Calculated properties

- bare TiN(100) versus amorphous SiO2 with 4.1 OH per nm², initial uptake of MoCl5 after the inhibitor 1,3-dimethylimidazol-2-ylidene (100 Pa; a full layer wherever it stays), precursor at 10 Pa: transition-state theory on r²SCAN+rVV10 (no better than guessing on published processes) (remark: this method missed its lab check on sticking probabilities; first steps on ideal surfaces, not a film's selectivity; one patch of a glass that a learned potential made; the slab has a lower form; this approach missed its lab check on selectivity; uptake on SiO2 may be too low; uptake on TiN(100) may be too high) log10 of the uptake rate on TiN(100) over that on SiO2 (250 °C) 0.0, log10 of the uptake rate on TiN(100) over that on SiO2 (400 °C) 1.8, log10 of the uptake rate on TiN(100) over that on SiO2 (550 °C) 2.2